Q: What does PET-OMat-S (machine-learned potential) give for Fe₄Co₃Pd (space group P4/mmm)?
A: The formation energy per atom is 0.01 eV/atom.

Q: What does GGA-PBEsol give for Ge₁₃C₃ (space group Cm) (remark: doubtful: it includes the strain energy of another functional's geometry)?
A: The formation energy per atom is 0.44 eV/atom.

Q: What does GGA-PBE give for PbGeSe₄ (space group Cmmm)?
A: The formation energy per atom is 0.10 eV/atom.

Q: What does GGA-PBEsol give for weberite-type Y₃TaO₇ (space group C222₁)?
A: The formation energy per atom is -3.53 eV/atom.

Task: estimate the GGA-PBEsol result for TaGeSi (space group I4mm).
Answer: formation energy per atom -0.37 eV/atom

Q: What does PET-OMAD-S (machine-learned potential) give for HfNb₃ (space group P6̄m2)?
A: The formation energy per atom is 0.29 eV/atom.

Q: What does GGA-PBE give for PrCo9Ge2 (space group I41/amd)?
A: The formation energy per atom is -0.13 eV/atom.

Q: What does PET-MAD-S 1.6 (machine-learned potential) give for CdIn2Te4 (space group Ama2)?
A: The formation energy per atom is -0.51 eV/atom.

Q: What does MS2 give for BaIr₂B₂ (space group I4/mmm) (remark: doubtful: it includes the strain energy of another functional's geometry)?
A: The formation energy per atom is -0.35 eV/atom.

Q: What does PET-MAD-S 1.6 (machine-learned potential) give for YLaN2 (space group P4/mmm)?
A: The formation energy per atom is -1.74 eV/atom.

Q: What does vdW-DF-C09 give for Si₃C (space group P3m1)?
A: The formation energy per atom is 0.29 eV/atom.

Task: estimate the GGA-PBEsol result for H₂CdGeO₄ (space group Pm).
Answer: formation energy per atom -1.34 eV/atom

Q: What does PBE+D3(BJ) give for W₃HfSe₆Te₂ (space group P3m1)?
A: The formation energy per atom is -0.54 eV/atom.

Q: What does GGA-PBEsol give for YSc₂N₃ (space group C2/m)?
A: The formation energy per atom is -1.98 eV/atom.

Task: estimate the GGA-PBEsol result for L12 Au₃Cu.
Answer: formation energy per atom -0.02 eV/atom
Experimentally, Au3Cu (phase not stated) has a formation enthalpy of -16.1 kJ/mol (298 K).

Q: What does PBE+D3(BJ) give for HgPbTe2 (space group P-4m2) (remark: doubtful: it includes the strain energy of another functional's geometry)?
A: The formation energy per atom is -0.04 eV/atom.